LaIn2Ge2 (No. 164) by DFT (r2SCAN) → resistivity times mean free path, ρλ (along c) 95.97 10⁻¹⁶ Ω m²
PtTe5 (No. 10) by DFT (PBEsol) → density of states within about 0.2 eV of the Fermi level 0.319 states/eV per atom, shear modulus (Hill average) 24.32 GPa, Young's modulus (Hill average) 61.74 GPa, Poisson's ratio (Hill average) 0.270, longitudinal speed of sound in a polycrystal 3.072 km/s, transverse speed of sound in a polycrystal 1.725 km/s